Q: What does harmonic transition-state theory on r2SCAN+rVV10//rev-vdW-DF2 give for the surface reaction H2(ads) → 2 H(ads) on Si-terminated WSi2(112) (tetragonal phase) (remark: the same calculation in rev-vdW-DF2 missed its lab check on barriers)?
A: The log10 of the forward rate coefficient in s⁻¹ at 200 °C is 3.8, the log10 of the forward rate coefficient in s⁻¹ at 300 °C is 4.8, the log10 of the forward rate coefficient in s⁻¹ at 400 °C is 5.4, the log10 of the reverse rate constant in s⁻¹ at 300 °C, per site at unit coverages is -3.0 and the log10 of the reactive sticking coefficient at 300 °C is -6.5.

Q: What does harmonic transition-state theory on RPBE//rev-vdW-DF2 give for the reaction CCOH* → CCO* + H* on Rh(211)?
A: The log10 of the forward rate coefficient in s⁻¹ at 200 °C is 2.1, the log10 of the forward rate coefficient in s⁻¹ at 300 °C is 4.1, the log10 of the forward rate coefficient in s⁻¹ at 400 °C is 5.5 and the log10 of the reverse rate constant in s⁻¹ at 300 °C, per site at unit coverages is 0.8.

Q: What does harmonic transition-state theory on rev-vdW-DF2 give for the fragmentation of surface-bound SiH3SiH2 into SiH3 and SiH2 adsorbates on ZrSi2(021) (Si as the terminating layer, unit cell edges c < a < b) (remark: this method missed its lab check on barriers)?
A: The log10 of the forward rate coefficient in s⁻¹ at 200 °C is 7.9, the log10 of the forward rate coefficient in s⁻¹ at 300 °C is 8.7, the log10 of the forward rate coefficient in s⁻¹ at 400 °C is 9.3 and the log10 of the reverse rate constant in s⁻¹ at 300 °C, per site at unit coverages is 2.5.

Q: What does harmonic transition-state theory on optB88-vdW//rev-vdW-DF2 give for the elementary step SiClOCH(CH3)2* + * → CH3CH(CH3)O* + SiCl* on Si-terminated TiSi2(111) in the C54 phase (remark: the same calculation in rev-vdW-DF2 missed its lab check on barriers)?
A: The log10 of the forward rate coefficient in s⁻¹ at 200 °C is 4.4, the log10 of the forward rate coefficient in s⁻¹ at 300 °C is 5.7, the log10 of the forward rate coefficient in s⁻¹ at 400 °C is 6.6 and the log10 of the reverse rate constant in s⁻¹ at 300 °C, per site at unit coverages is 8.8.

Task: estimate the harmonic transition-state theory on optB88-vdW//rev-vdW-DF2 result for the conversion of adsorbed NH3 and adsorbed oxygen into adsorbed NH2 and adsorbed OH on Al/Sc-terminated Al3Sc(111) (remark: the same calculation in rev-vdW-DF2 missed its lab check on barriers).
Answer: log10 of the forward rate constant in site⁻¹ s⁻¹ at 200 °C and unit coverages -0.3, log10 of the forward rate constant in site⁻¹ s⁻¹ at 300 °C and unit coverages 1.8, log10 of the forward rate constant in site⁻¹ s⁻¹ at 400 °C and unit coverages 3.3 and log10 of the reverse rate constant in s⁻¹ at 300 °C, per site at unit coverages 8.7

Task: estimate the harmonic transition-state theory on optB88-vdW//rev-vdW-DF2 result for the reaction Si(CH3)2(N(C(CH3)(NCH(CH3)2))(CH(CH3)2))* → iPr-amd* + Si(CH3)2* on Cu(111) (iPr-amd: N,N'-diisopropylacetamidinate) (remark: the same calculation in rev-vdW-DF2 missed its lab check on barriers).
Answer: log10 of the forward rate coefficient in s⁻¹ at 200 °C 5.7, log10 of the forward rate coefficient in s⁻¹ at 300 °C 7.0, log10 of the forward rate coefficient in s⁻¹ at 400 °C 7.8 and log10 of the reverse rate constant in s⁻¹ at 300 °C, per site at unit coverages 8.0

Q: What does harmonic transition-state theory on r2SCAN+rVV10//rev-vdW-DF2 give for SiH3Br_ads → SiH2Br_ads + H_ads on silicon-terminated TaSi2(10-12) (remark: the same calculation in rev-vdW-DF2 missed its lab check on barriers; it probably has a faster way to split)?
A: The log10 of the forward rate coefficient in s⁻¹ at 200 °C is 6.4, the log10 of the forward rate coefficient in s⁻¹ at 300 °C is 7.3, the log10 of the forward rate coefficient in s⁻¹ at 400 °C is 8.0, the log10 of the reverse rate constant in s⁻¹ at 300 °C, per site at unit coverages is -2.4 and the log10 of the reactive sticking coefficient at 300 °C is -5.2.

Task: estimate the harmonic transition-state theory on RPBE//rev-vdW-DF2 result for bond scission in adsorbed CHCHCHCHCH yielding CHCHCHCCH* + H* on the Ni/Si termination of NiSi(010) (Miller indices for b < a < c) (remark: the surface itself rearranges).
Answer: log10 of the forward rate coefficient in s⁻¹ at 200 °C 2.4, log10 of the forward rate coefficient in s⁻¹ at 300 °C 4.4 and log10 of the forward rate coefficient in s⁻¹ at 400 °C 5.9